DFT-r2SCAN run on amorphous InGaZnO4, O atom (bonded to 2 In, 1 Ga and 1 Zn; 3.01 Å from the defect) at interstitial H (charge +1; as a hydroxyl; nearest metals Ga at 2.6 Å, In at 2.6 Å, Zn at 2.6 Å, Zn at 2.9 Å and Ga at 3.2 Å) (remark: such values missed their lab check; a learned potential made the glass; includes a lasting rearrangement of the glass; the sign means little, as η is near 1) finished: NQCC C_Q for ¹⁷O = 3.91 MHz, asymmetry ηQ of the quadrupole coupling tensor = 1